Calculated properties

At the HSE06 hybrid DFT level, the lanthanum–hydrogen complex (La<sub>Hf</sub>–H<sub>i</sub>) in hafnon (hafnium silicate) (charge +1, spin 1/2, about C1 symmetry, nucleus: La with 8 O at 2.24 to 2.50 Å and 1 H at 2.64 Å, part of the defect, 4.79 Å from the atom with the most spin) (remark: the defect's images may have set the spin's place; the isotropic part lacks core polarization) shows a smallest-magnitude principal value of the ¹³⁹La hyperfine tensor of 7.17 MHz, a principal ¹³⁹La hyperfine coupling of second-largest magnitude of 7.25 MHz and a lanthanum-139 principal hyperfine constant A<sub>zz</sub> (largest in magnitude) of 29.7 MHz.

According to HSE06 ΔSCF on r2SCAN+rVV10 geometries, an Al atom (in CH3Al; bonded to C, and to 3 F of the surface) of reacted AlHMe2 (split into CH3Al (on F) and CH4 (with no bond to the surface)) on fluorinated (-111) surface of monoclinic HfO<sub>2</sub> with 18.3 F atoms per nm² (adsorbate coverage of 0.76 per nm²) (remark: its lab check passed, but had no case like this; the surface is metastable, as it has a lower form; its calibration, in a metal, may not carry over; other products may be lower) has an E<sub>B</sub>(Al 2p3/2) (adsorbate-free surface E<sub>vac</sub> = 0, calibrated to one experimental line) of 82.53 eV.

According to HSE06 on r2SCAN geometries, an O atom (bonded to 2 Ga and 1 Zn; 3.52 Å from the defect) at an O vacancy (charge +2; the missing O was bonded to 3 Ga; nearest metals Ga at 2.7 Å, Ga at 2.7 Å, Ga at 3.3 Å, Zn at 3.3 Å and Ga at 3.3 Å) in amorphous gallium zinc oxide with an atomic Ga:Zn ratio of 2:1 (remark: such values missed their lab check; a learned potential made the glass) has a ¹⁷O quadrupolar coupling constant C_Q of 5.20 MHz.

According to r2SCAN+rVV10, hydroxylated α-Al2O3(1-102), with 4.1 terminal OH and 4.1 bridging OH per nm², after replacing 5.8 OH per nm² by Cl (in-plane supercell area: 1.22 nm2) (remark: a rebuilt layer, which a real surface needn't reach; from a provisional projection; the starting surface has a lower form) has a mean ICOHP for Cl-Al pairs where the added Cl binds to 2 Al of -4.42 eV and a mean Cl-Al bond order (ICOBI) for added Cl bonded to 2 Al of 0.52.